Calculated properties

* Hf2VTiSi4 (Pm), W atom occupying a vanadium lattice site, 1-in-4 replacement: PET-OMat-S (machine-learned potential) substitution energy 0.63 eV
* NbSiC2 (P6_3mc), N atom occupying a C lattice site (next to 1 Nb and 3 Si), 1-in-16 replacement: PBE substitution energy -0.93 eV
* Mg2Pb3SnS6 (P3m1), Sb atom occupying a S lattice site (site 2 of 6), 1-in-18 replacement: PBE substitution energy 2.21 eV
* zinc-blende AlP (F-43m), As atom occupying a P lattice site, 1-in-27 replacement: PBEsol (remark: doubtful: it includes the strain energy of another functional's geometry) substitution energy 0.33 eV
* Ba2Zr6BCl17 (I4/m), S substituting for Cl (site 4 of 4), 1 in 17: PET-OMat-S+D3(BJ) (machine-learned potential) substitution energy 1.76 eV
* PbSi2C3 (Imm2), Ge atom occupying a Si lattice site, 1-in-10 replacement: SevenNet-0 (machine-learned potential) substitution energy 1.23 eV
* Ge3Si7 (Cm), Ga substituting for Si (site 6 of 7), 1 in 21: PBEsol (remark: doubtful: it includes the strain energy of another functional's geometry) substitution energy 0.48 eV
* ZrHfS2Se2 (P-3m1), As atom occupying a S lattice site, 1-in-8 replacement: PET-OMat-S+D3(BJ) (machine-learned potential) substitution energy 2.61 eV
* Sn5S2Se3 (C2/m), Sb atom occupying a S lattice site, 1-in-6 replacement: MACE-MPA-0 (machine-learned potential) substitution energy 1.05 eV
* HfZrS4 (P-3m1), Sb atom occupying a S lattice site (next to 3 Hf), 1-in-16 replacement: PET-OMat-S+D3(BJ) (machine-learned potential) substitution energy 3.28 eV
* orthorhombic La2Ti2O7 (Cmc2_1), Nb atom occupying a Ti lattice site (site 2 of 2), 1-in-8 replacement: AM05 (remark: doubtful: it includes the strain energy of another functional's geometry) substitution energy 1.91 eV
* β-Si3N4, C atom occupying a N lattice site (site 1 of 2), 1-in-16 replacement: PBEsol (remark: doubtful) substitution energy 3.71 eV